DFT results

Compound & System & Method & Remark & Reaction barrier from the adsorbed state [eV] & Apparent barrier (transition state vs. separated reactants) [eV] \\
\hline
Si0.5Ge0.5(100), with OH on each dimer's Si and H on its Ge, on alternate sides of the row & reaction aniline → NHPh* + H* (by N-H scission, opening one of the surface's Si-Ge bonds), 1.22 nm² supercell & r2SCAN+rVV10 & this method missed its lab check on barriers; a higher saddle may lie on the way; one random arrangement of the alloy & 0.95 & 0.19 \\
amorphous Al2O3 with 7.2 OH per nm² & reaction SiMe3(NMe2) → SiMe3* + NMe2* (SiMe3(NMe2) = (dimethylamino)trimethylsilane), 1.11 nm² cell & optB88-vdW//r2SCAN+rVV10 & r2SCAN+rVV10 missed its lab check on barriers; one patch of a glass that a learned potential made; the slab has a lower form & 1.31 & 0.04 \\